DFT results

crystal; system; method; remark; result
monoclinic HfO2; Au interstitial defect (Au(i)), charge +2, spin 1/2, about Ci symmetry, nucleus: O with 1 Au at 2.09 Å and 3 Hf at 2.13 to 2.26 Å, 2.09 Å from the atom with the most spin, mean of 2 alike; DD-PBE0 on HSE06 geometries; this charge is never the stable one; "isotropic hyperfine interaction with the oxygen-17 nucleus -37.6 MHz; electron–nuclear dipolar coupling constant T for ¹⁷O (A∥ = A_iso + 2T) -23.9 MHz; ¹⁷O C_Q -5.34 MHz; site spin magnetisation (Voronoi-cell integration) 0.136 electrons"
ZnO; Al–vacancy complex (Al(Zn)–V(Zn)), charge +1, spin 1, about Cs symmetry, nucleus: O with 3 Zn at 1.89 to 1.91 Å, 3.47 Å from the atom with the most spin; HSE06; -; "isotropic hyperfine interaction with the oxygen-17 nucleus -4.60 MHz; electron–nuclear dipolar coupling constant T for ¹⁷O (A∥ = A_iso + 2T) -3.72 MHz; ¹⁷O C_Q 2.68 MHz; quadrupolar asymmetry parameter η_Q 0.07; site spin magnetisation (Voronoi-cell integration) 0.047 electrons; local s-channel spin population (PAW-sphere projection) 0.002 electrons"